r2SCAN+rVV10 run on tetragonal Ni3Ga2Sb4 (P4/mmm) finished: calculated band gap = 0.00 eV